Q: What does HSE06 on r²SCAN geometries give for an O atom (bonded to 2 In and 2 Ga; to 1 In and 2 Ga without the defect; 3.18 Å from the defect) at an O vacancy (charge 0; the missing O was bonded to 3 In and 1 Ga; nearest metals Ga at 1.6 Å, In at 2.1 Å, In at 2.6 Å, In at 2.6 Å and Ga at 3.6 Å) in indium gallium oxide (amorphous, 1 In per 1 Ga) (remark: such values missed their lab check; a learned potential made the glass)?
A: The quadrupole coupling C_Q of ¹⁷O is -4.47 MHz.

Task: estimate the RPBE on rescaled r²SCAN geometries result for an unsupported (11-20) film with a thickness of 0.68 nm, made of elemental ruthenium [P6_3/mmc] (5-atomic-layer slab, ordered O adsorption on the top side at a coverage of 5 × 10¹⁴ atoms/cm²) (remark: not checked against measurements).
Answer: adsorption energy per O atom (against ½ O2, negative if bound, without zero-point energy) -2.20 eV

Q: What does r2SCAN meta-GGA give for an O atom (bonded to 4 In at 2.08 to 2.44 Å) in indium zinc oxide (amorphous, 1 In per 1 Zn) (defect-free quenched configuration #7) (remark: such values missed their lab check; a learned potential made the glass)?
A: The quadrupole coupling C_Q of ¹⁷O is -2.12 MHz and the field-gradient asymmetry η is 0.62.

Task: estimate the HSE06 at r²SCAN's lattice result for a Ge substitutional on Zr paired with interstitial O in monoclinic zirconium(IV) oxide (charge +2, at a 3-fold site of O, C1 symmetry, local vibrational mode: the highest of 2, mainly a stretch of O-O) (remark: its lab check passed, but had no case like this).
Answer: harmonic wavenumber 978 cm-1

Q: What does r²SCAN+rVV10 give for a surface O atom (bonded to Si, and to Ta of the adsorbate; 0.1 Å above the adsorbate-free surface's top heavy atom) beside the adsorbed product of the step O-Ta(NMe2)4* + H → O-Ta(NMe2)3(NMeCH2)* + H2 (earlier: Ta(NMe2)5 binds at O-H and loses NMe2 as HNMe2) on (101) face of alpha-cristobalite SiO2 carrying 4.9 hydroxyls per square nanometre as single silanols (0.61 nm⁻² coverage) (remark: the product may have lower forms)?
A: The bond length O-Si is 1.59 Å and the bond length O-Ta (to the adsorbate) is 2.00 Å.

Task: estimate the r²SCAN with half a core hole result for an O atom (neighbours Ga at 1.86 Å (which has 4 O), Ga at 1.90 Å (4 O), Ga at 2.03 Å (5 O); 2.52 Å from the defect) at an O vacancy (charge +2; the missing O was bonded to 1 In and 2 Ga; nearest metals Ga at 2.6 Å, In at 2.6 Å, Ga at 2.8 Å, Ga at 3.0 Å and Ga at 3.2 Å) in amorphous In-Ga-Zn-O (In:Ga:Zn = 1:4:1) (1 eV broadening, energies calibrated against the measured ZnO peak) (remark: not checked against measurements; a learned potential made the glass).
Answer: peak cross-section of the O K-edge absorption (1st of 2 peaks) 1.19 Mb and peak cross-section of the O K-edge absorption (2nd of 2 peaks) 1.02 Mb

Q: What does r²SCAN+rVV10//rev-vdW-DF2 give for SiHCl(ads) → SiCl(ads) + H(ads) on the Rh(100) surface (remark: the same calculation in rev-vdW-DF2 missed its lab check; the saddle is mainly another motion than the bond's breaking)?
A: The activation barrier from the adsorbed reactant is 0.37 eV.

Task: estimate the HSE06 on r²SCAN+rVV10 geometries result for the antipolar Pbca phase of Hf0.5Zr0.5O2 with Gd substituted on 12.5% of the cation sites and 3.12% of the O sites vacant for charge compensation (coherent with the (001) plane of the polar phase at -2% biaxial strain, in its own most stable orientation, one SQS supercell (Hf14Zr14Gd4O62)) (remark: not checked against measurements; 4f levels left out).
Answer: highest filled level relative to the polar Pca21 film's (aligned at the anions) -0.13 eV and lowest empty level relative to the polar Pca21 film's (aligned at the anions) -0.15 eV